La<sub>2</sub>SSe<sub>2</sub> (P-6m2, no. 187), -1.5% biaxial strain in the (10-10) plane, other dimensions held by PBE => energy difference ΔE with respect to the unstrained lattice 5.456 meV atom⁻¹, mean in-plane stress σ<sub>∥</sub> (positive = tensile) -1.660 GPa
ordered WS<sub>0.25</sub>Se<sub>1.75</sub> (P3m1, no. 156) by HSE06@PBE => theoretical electronic band gap 1.3 eV